DFT results

- aminated monoclinic HfO2(001), with 3.8 bridging NH2 and 3.8 bridging OH per nm², after adding 3.8 HF per nm², one impact of a neutral 50 eV Ar atom, incident along the normal, on a line that passes 0.12 Å from F 0.3 Å above the top and 1.94 Å from Hf 0.8 Å below the top, slab at 0 K, at the moment of the greatest force on the projectile: DFT-r2SCAN (remark: not checked against measurements; one trajectory, not a mean) potential energy (relative to the slab at rest and the projectile far away) 17.94 eV
- α-cristobalite SiO2(101) with 4.9 single silanols per nm², after adding 4.9 HCl per nm², one impact of a neutral 50 eV Ar atom, incident along the normal, aimed at a point 0.1 Å from the highest Si atom, on a line that passes 1.42 Å from Cl 2.3 Å above the top and 0.07 Å from H 0.8 Å above the top, slab at 0 K, at the moment of the greatest force on the projectile: DFT-r2SCAN (remark: not checked against measurements; one trajectory, not a mean) potential energy (relative to the slab at rest and the projectile far away) 12.70 eV
- Si(100)-(2×1), with one OH and one H on each dimer, and every OH on the same side of the row, after 3.4 exchanges per nm² of OH for Cl, one impact of a neutral 25 eV Ar atom, incident along the surface normal, on a trajectory passing 1.39 Å from the Cl atom 1.9 Å above the top and 1.74 Å from the Si atom 0.1 Å below the top, substrate at 0 K, at the moment of maximum force on the projectile: r2SCAN+rVV10 on r2SCAN geometries (remark: not checked against measurements; one trajectory, not a mean) potential energy (relative to the slab at rest and the projectile far away) 6.22 eV
- pristine (100) facet of TiN, one impact of a neutral 25 eV Kr atom, incident along the normal, aimed at a point 0.1 Å from the highest Ti atom, on a line that passes 0.10 Å from Ti 0.2 Å below the top and 0.10 Å from N 2.2 Å below the top, slab at 0 K, at the moment of the greatest force on the projectile: r2SCAN+rVV10 on r2SCAN geometries (remark: not checked against measurements; one trajectory, not a mean) potential energy (relative to the slab at rest and the projectile far away) 11.69 eV
- rearranged form of bare β-Si3N4(0001), one impact of a neutral 5 eV Cl atom, incident along the normal, on a line that passes 1.78 Å from N 0.8 Å below the top and 0.46 Å from Si 1.9 Å below the top, slab at 0 K, at the moment of the greatest force on the projectile: RPBE on r2SCAN geometries (remark: not checked against measurements; one trajectory, not a mean) potential energy (relative to the slab at rest and the projectile far away) 3.47 eV